Compound	Symmetry	System	Method	Remark	Result
C4H10N2O2	Pnma, No. 62	ε_biax = +1.6% in the (100) plane, all other strains zero	rVV10	-	reciprocal of the direction-averaged inverse hole effective mass 3.276 m_0; energy difference ΔE with respect to the unstrained lattice 0.800 meV/atom; avg. in-plane stress (+ = tension) 0.849 GPa
ordered Ba0.25Ca0.75GeO3	Pm, No. 6	-	DFT-PBEsol	doubtful	reciprocal of the direction-averaged inverse hole effective mass 2.077 m_0
rocksaline WMgN2	-	-	DFT-PBEsol	-	reciprocal of the direction-averaged inverse hole effective mass 0.365 m_0
Y2ZnSiN4	I-42m, No. 121	-	MS0	-	reciprocal of the direction-averaged inverse hole effective mass 1.594 m_0